| formula | space group | system | method | result |
|---|---|---|---|---|
| tetragonal HfCo4Ge2 | P4_2/mnm | - | GGA-PBE | volume 13.2 Å³ per atom |
| orthorhombic RbTe | Pmma | - | r2SCAN+rVV10 | net moment 0.00 μB per atom |
| KOH | Cmc21 | - | r²SCAN | bulk modulus 30 GPa |
| monoclinic TlReCl6 | C2/c | - | r2SCAN+rVV10 | largest atomic moment 1.24 μB; magnetisation 0.12 T; size of the spin polarisation at Fermi level 100 %; lead of parallel spins over the best other order 9 meV per magnetic atom |
| hexagonal YAlCO | P6_3mc | - | r2SCAN+D4 | energy of formation -1.87 eV per atom |
| orthorhombic CaCoH5 | Immm | - | GGA-PBE | volume 8.4 Å³ per atom |
| triclinic NaTiCl5 | P1 | non-spin-polarized | r2SCAN+U | volume 30.9 Å³ per atom |
| triclinic FeNbBr6 | P1 | - | r2SCAN+U | largest atomic moment 3.59 μB; magnetisation 0.14 T; lead of parallel spins over the best other order -9 meV per magnetic atom |